DFT results

compound & space group & method & calculated VBM–CBM gap [eV] \\
\hline
trigonal AlSbSn & P$\bar{3}$m1, No. 164 & DFT (PBEsol) & 0.3 \\
trigonal Mg$_2$TlY$_3$ & P$\bar{3}$m1, No. 164 & HSE06 hybrid DFT & 0.0 \\